According to rev-vdW-DF2, Al(CH3CH(CH2)CH3)2F(ad) → Al(CH3CH(CH2)CH3)F(ad) + CH3CH(CH2)CH3(ad) on RhAl(110) (Al/Rh-terminated) (remark: this method puts whole depositions too far uphill) has an energy of reaction with all species adsorbed separately of -0.08 eV.
At the rev-vdW-DF2 level, the reaction H2* + Cl* → HCl* + H* on Cu(111) (remark: not checked against measurements) shows an energy of reaction with all species adsorbed separately of 0.75 eV.
According to RPBE//rev-vdW-DF2, CHC(CH)O* → CHC(C)O* + H* on Ru(10-15) (remark: not checked against measurements) has an energy of reaction with all species adsorbed separately of -0.22 eV.
According to r²SCAN+rVV10//rev-vdW-DF2, CH3CH2CH2CH2* → CH3CH2CHCH2* + H* on Mo(110) (remark: not checked against measurements) has an energy of reaction with all species adsorbed separately of -0.62 eV.
According to ωB97M-V//r²SCAN+rVV10, the reaction NH2* + aniline → NHPh* + NH3 on AlN(0001) with 0.75 ML NH2 + 0.25 ML NH3 on the surface Al atoms (1.00 nm² supercell) (remark: not checked against measurements; other bonds change too; the polar slab has an unscreened field) has an E(separated products) − E(separated reactants) of 0.33 eV and a desorption energy of the gaseous by-product of 0.34 eV.
At the HSE06-D3(BJ)//r²SCAN+rVV10 level, the reaction O-H* + HfCl4 → O-HfCl3* + HCl (first ligand exchange) on hydroxylated monoclinic HfO2(-111), with 2.3 terminal OH and 2.3 bridging OH per nm² (1.31 nm² cell) (remark: not checked against measurements) shows an E(separated products) − E(separated reactants) of -2.05 eV, an energy of the adsorbed products relative to the separated reactants, before desorption of -2.42 eV and a desorption energy of the gaseous product of 0.36 eV.
At the optB88-vdW//r²SCAN+rVV10 level, the reaction O-H* + SiH3(NiPr2) → O-SiH3* + HNiPr2 (SiH3(NiPr2) = (diisopropylamino)silane) on amorphous SiO2 with 4.1 OH per 100 Å² of surface (1.45 nm² supercell) (remark: not checked against measurements; one patch of a glass that a learned potential made; the reference surface relaxed to a lower form; the slab has a lower form) shows a ΔE_rxn (separated reactants → adsorbed products) of -1.37 eV, an E(separated products) − E(separated reactants) of -0.70 eV and a desorption energy of the gaseous by-product of 0.67 eV.
According to HSE06-D3(BJ)//r²SCAN+rVV10, the reaction H(g) + H* → H2(g) (abstraction by a radical) at a surface Si atom on hydrogen-covered silicon (001)-2×1 surface with its in-plane lattice parameter changed by −3.0% (2.22 nm² surface cell) (remark: not checked against measurements) has an E(separated products) − E(separated reactants) of -1.06 eV, an energy of the adsorbed products relative to the separated reactants, before desorption of -1.14 eV and a desorption energy of the gaseous product of 0.07 eV.
According to HSE06-D3(BJ)//r²SCAN+rVV10, the reaction MoOF4 → MoOF3* + F* on Cu2O(100) surface bearing 5.6 bridging OH groups per nm², representing the native oxide of copper (1.43 nm² supercell) (remark: not checked against measurements) has a ΔE_rxn (separated reactants → adsorbed products) of -0.75 eV.
According to r²SCAN+rVV10//rev-vdW-DF2, the reaction cyclo[CH(Si)CHCHCHCH]* → (Cp)* + Si* on Si-terminated ZrSi2(021) (axes c < a < b) (remark: not checked against measurements) has an energy of reaction with all species adsorbed separately of -0.22 eV.
At the r²SCAN+rVV10//rev-vdW-DF2 level, cleavage of iodine from surface-bound SiF2I2, with SiF2I and I both staying adsorbed, on NbSi2(10-12) terminated by silicon (remark: not checked against measurements) shows an energy of reaction with all species adsorbed separately of -1.63 eV.
According to r²SCAN+rVV10//rev-vdW-DF2, CH3CH(CH2)CH3(ads) → CH3CH(CH)CH3(ads) + H(ads) on CoAl(110) with mixed Al/Co termination (remark: not checked against measurements; the slab's lower magnetic state isn't used) has an energy of reaction with all species adsorbed separately of -0.59 eV.
At the rev-vdW-DF2//r²SCAN+rVV10 level, the reaction Mo(CO)6 → Mo(CO)5* + CO at a full inhibitor layer of HCOOH (bound by HCOOH + NH2* → CHO2* + NH3; 4.3 per nm²) on amorphous Si3N4 with 4.3 NH2 and 4.3 NH per nm² (1.16 nm² cell) (remark: not checked against measurements; its edge-sharing tetrahedra may be unusually reactive; one patch of a glass that a learned potential made; the slab has a lower form) shows a ΔE_rxn (separated reactants → adsorbed products) of 0.66 eV.
According to r²SCAN+rVV10//rev-vdW-DF2, the reaction Ti(NH2)I3* → TiI3* + NH2* on N/Ti-terminated TiN(100) (remark: this method puts whole depositions too far uphill) has an energy of reaction with all species adsorbed separately of 1.45 eV.
According to RPBE//rev-vdW-DF2, Ta(NH)Br4(ads) → TaNBr4(ads) + H(ads) on ε-TaN(10-11) (N termination) (remark: this method puts whole depositions too far uphill) has an energy of reaction with all species adsorbed separately of -0.90 eV.
According to rev-vdW-DF2, scission of surface-bound Ir(C2H5)F5 into surface-bound IrF5 and C2H5 on Ir(111) (remark: this method puts whole depositions too far uphill) has an energy of reaction with all species adsorbed separately of -0.33 eV.
At the r²SCAN+rVV10 level, the reaction Si-O + H2 → Si-H + H-O of one molecule with one Si-O bond in amorphous Si2N2O (at one 1.64 Å bond picked for a low transition state, with the attacked Si bonded to 1 O and 3 N, and the leaving O to 2 Si at an angle of 115° to the bond) (remark: this method missed its lab check on reaction energies; a learned potential made the glass; the attacked bond doesn't fully break) shows an energy of reaction from the separated gas molecule and glass, negative when energetically favored of 1.07 eV.
At the optB88-vdW//rev-vdW-DF2 level, CHNH(ads) → HCN(ads) + H(ads) on NiSi(111) with mixed Ni/Si termination (remark: not checked against measurements) shows an energy of reaction with all species adsorbed separately of -0.25 eV.
According to rev-vdW-DF2, bond scission in SiHCl* yielding SiCl* + H* on Si-terminated TiSi(210) (axes chosen so that b < c < a) (remark: not checked against measurements) has an energy of reaction with all species adsorbed separately of 0.17 eV.
According to RPBE//rev-vdW-DF2, EtCp–SiI bond cleavage in adsorbed cyclo[C(CH2CH3)(SiI)CHCHCHCH] on Si-terminated CoSi2(111) (both fragments adsorbed) (remark: not checked against measurements) has an energy of reaction with all species adsorbed separately of -0.58 eV.
At the rev-vdW-DF2 level, the reaction cyclo[CH2CHCHCHCHCH]* → C6H6* + H* on Si-terminated Mo5Si3(110) (remark: not checked against measurements) shows an energy of reaction with all species adsorbed separately of -0.10 eV.
According to r²SCAN+rVV10//rev-vdW-DF2, cleavage of fluorine from surface-bound Al(C2H5)3F, with Al(C2H5)3 and F both staying adsorbed, on Al3Ta(110) terminated by aluminum (remark: this method puts whole depositions too far uphill) has an energy of reaction with all species adsorbed separately of 0.00 eV.
According to RPBE//rev-vdW-DF2, the reaction Al(C2H5)* → Al* + C2H5* on Al-terminated θ-CuAl2(001) (remark: this method puts whole depositions too far uphill) has an energy of reaction with all species adsorbed separately of -0.16 eV.
According to r²SCAN+rVV10, the reaction [C4H9S]* + HfCl4 → Cl* + [C4H9S]HfCl3 at a full inhibitor layer of butanethiol (bound by BuSH + OH* → C4H9S* + H2O; 5.2 per nm²) on amorphous InGaZnO4 with 6.9 OH per nm² (1.16 nm² cell) (remark: not checked against measurements; in the adsorbed product the ligand only bridges to the surface; one patch of a glass that a learned potential made; the slab has a lower form) has a ΔE_rxn (separated reactants → adsorbed products) of -0.97 eV.